Simulation summary

scheelite-type PbWO4(112) slab (space group I41/a) | DFT-r2SCAN | γ_surf 0.4 J/m^2
Bi8Te3(01-15) slab (space group R-3m) | r2SCAN+rVV10 | γ_surf 0.5 J/m^2